Simulation summary

At the r²SCAN level, cubic InAg4Ca [#216] shows an unscreened Drude plasma energy of 5.29 eV, a lowest volume plasmon energy E_p of 9.16 eV, a negative of the ratio of the real to the imaginary part of the permittivity at 633 nm of 0.73, a percentage of solar radiation absorbed by an opaque slab of 31 %, a visible transmittance T_vis at a film thickness of 10 nm of 22 % and an interband ε_2 averaged over 800–2500 nm of 26.